1. diamond cubic elemental silicon, substitutional zinc dopant paired with interstitial lithium, charge state -1, C_3v symmetry: RPBE at r2SCAN's lattice bond length r(Li–Zn) at the defect centre (64-site cell, one-point Brillouin-zone sampling) 2.349 Å